According to LAK on r²SCAN geometries, an O atom (bonded to 1 In and 2 Ga at 1.85 to 2.21 Å) in low-density a-InGaZnO4 (ρ = 5.53 g/cm³) (pristine, quenched model 3) (remark: such values missed their lab check; a learned potential made the glass) has a C_Q (e²qQ/h) of ¹⁷O of 4.02 MHz.